Calculated properties

DFT-r2SCAN predicts that Ir in Fm-3m (in hydrostatic tension) has a distance between the Ir-Ir neighbours that the load stretches most (at 0% mean linear strain) of 2.718 Å, a distance between the Ir-Ir neighbours that the load stretches most (at 0.8% mean linear strain) of 2.739 Å, a distance between the Ir-Ir neighbours that the load stretches most (at 2% mean linear strain) of 2.772 Å, a distance between the Ir-Ir neighbours that the load stretches most (at 4% mean linear strain) of 2.826 Å and a distance between the Ir-Ir neighbours that the load stretches most (at 6% mean linear strain) of 2.881 Å.